DFT results

According to DFT (PBEsol), the La-Mg-Al compound LaMg2Al3 (P6/mmm, no. 191) has an elastic tensor component C33 of 130.8 GPa, an elastic tensor component C44 of 40.16 GPa, a ν (Hill average) of 0.224, an isotropic aggregate VP of 5.728 km/s, a polycrystalline transverse sound velocity of 3.415 km/s and a Debye characteristic temperature from elastic data of 404.7 K. At the PBE+D3(BJ) level, HfSe2 (hafnium(IV) selenide) (P6_3mc, no. 186) shows an elastic tensor component C33 of 42.70 GPa, an elastic tensor component C44 of 8.48 GPa and a ν (Hill average) of 0.245. According to GFN1-xTB (tight binding), Nb1 S4 Se4 W3 (P3m1, no. 156) has an elastic tensor component C33 of 88.77 GPa and an elastic tensor component C44 of 7.99 GPa. At the DFT (PBEsol) level, Ti2Si3C5 (P3m1) shows an elastic tensor component C33 of 358.5 GPa, an elastic tensor component C44 of 55.50 GPa, a ν (Hill average) of 0.302, an isotropic aggregate VP of 9.483 km/s, a polycrystalline transverse sound velocity of 5.051 km/s and a Debye characteristic temperature from elastic data of 748.3 K. At the DFT-LDA level, wurtzite aluminum monophosphide (P6_3mc, no. 186) shows an elastic tensor component C33 of 178.6 GPa, an elastic tensor component C44 of 36.92 GPa, a ν (Hill average) of 0.284, an empirically estimated Vickers hardness of 6.869 GPa, an isotropic aggregate VP of 7.938 km/s and a polycrystalline transverse sound velocity of 4.358 km/s. Measurements on AlP (F-43m) find a microindentation hardness of 5.5 GPa. At the PBE+D3(BJ) level, S1 Se1 Ta1 (P6_3mc, no. 186) shows an elastic tensor component C33 of 66.10 GPa, an elastic tensor component C44 of 8.60 GPa and a ν (Hill average) of 0.281. According to DFT (PBE), BiIn2GaO6 (R3) has an elastic tensor component C33 of 170.9 GPa and an elastic tensor component C44 of 47.34 GPa. At the rev-vdW-DF2 level, CdCl2 (cadmium dichloride) (R-3m, no. 166) shows an elastic tensor component C33 of 24.14 GPa, an elastic tensor component C44 of 6.57 GPa and a ν (Hill average) of 0.295. At the DFT (PBE) level, ordered CaZr0.5Hf0.5O3 (P4/mmm, no. 123) shows an elastic tensor component C33 of 341.3 GPa, an elastic tensor component C44 of 66.32 GPa, a ν (Hill average) of 0.268, an isotropic aggregate VP of 7.266 km/s, a polycrystalline transverse sound velocity of 4.089 km/s and a Debye characteristic temperature from elastic data of 562.2 K. According to DFT (PBEsol), ordered W0.75Mo0.25O3 (P4/mmm, no. 123) has an elastic tensor component C33 of 631.1 GPa, an elastic tensor component C44 of 67.70 GPa, a ν (Hill average) of 0.275, an isotropic aggregate VP of 8.055 km/s, a polycrystalline transverse sound velocity of 4.486 km/s and a Debye characteristic temperature from elastic data of 620.6 K. According to DFT (PBEsol), Sr2TiNbO6 (strontium titanium niobium oxide) (P4/mmm, no. 123) has an elastic tensor component C33 of 363.8 GPa and an elastic tensor component C44 of 87.67 GPa. According to DFT (PBE), wurtzite BeS (P63mc) has an elastic tensor component C33 of 213.5 GPa and an elastic tensor component C44 of 55.18 GPa. At the DFT (PBEsol) level, AlAsO4 (aluminum orthoarsenate) (I-4, no. 82) shows an elastic tensor component C33 of 46.13 GPa, an elastic tensor component C44 of 16.04 GPa, a ν (Hill average) of 0.179, an isotropic aggregate VP of 4.034 km/s, a polycrystalline transverse sound velocity of 2.522 km/s and a Debye characteristic temperature from elastic data of 324.7 K. According to DFT (PBE), ordered MgS0.5Te0.5 (R3m, no. 160) has an elastic tensor component C33 of 75.23 GPa, an elastic tensor component C44 of 12.77 GPa, a ν (Hill average) of 0.334, an isotropic aggregate VP of 4.524 km/s, a polycrystalline transverse sound velocity of 2.258 km/s and a Debye characteristic temperature from elastic data of 247.4 K. At the DFT (PBE) level, N4 Pb1 Si2 (I-42d, no. 122) shows an elastic tensor component C33 of 180.7 GPa, an elastic tensor component C44 of 120.3 GPa, a ν (Hill average) of 0.294, an isotropic aggregate VP of 6.637 km/s, a polycrystalline transverse sound velocity of 3.582 km/s and a Debye characteristic temperature from elastic data of 519.1 K. According to vdW-DF-C09, YH2F (P4/mmm) has an elastic tensor component C33 of 224.3 GPa and an elastic tensor component C44 of 6.60 GPa.